- WMnCo2P2 (Pmn21): DFT (PBEsol) V/N 11.4 Å³/atom
- MgZnSe2 (R-3m), neutral Zn vacancy, 28-atom cell: mBJ (remark: doubtful: the moment doesn't fit the electron count, so bands are partly filled on this k-mesh) calculated max. energy gap near E_F 1.740 eV, calculated HOMO-LUMO energy gap ΔE_HL 0.000 eV
- ordered Ta0.5Nb0.5As0.5P0.5 (Imm2), (010) facet, 6.8-Å-thick slab: rev-vdW-DF2 (remark: doubtful: it includes the strain energy of another functional's geometry) surface energy γ 2.68 J/m^2
- Hf3Co2Ge3 (Cmcm), (001) facet, 6.6-Å-thick slab: DFT (PBEsol) surface energy γ 1.95 J/m^2
- HfVSe4 (P2/m): DFT (PBE) density of electronic states g(E) within roughly 0.2 eV on either side of the Fermi level 0.430 states/eV per atom, spin polarisation of the electronic states near the Fermi level 71.73 %, largest single-site spin moment (m_max) 1.629 μB
- ordered Cd0.5Hg0.5S0.5Se0.5 (R3m), (11-20) facet, 6.3-Å-thick slab: DFT-LDA ionisation energy 5.70 eV
- PtGeSb2Te5 (P3m1), neutral germanium vacancy defect, 36-atom cell, μ_i = μ_i(pure element): rev-vdW-DF2 formation energy E_f -0.42 eV
- MnFe2 (Cmmm), (010) facet, 4.0-Å-thick slab: PET-OMat-S (machine-learned potential) surface energy γ 2.44 J/m^2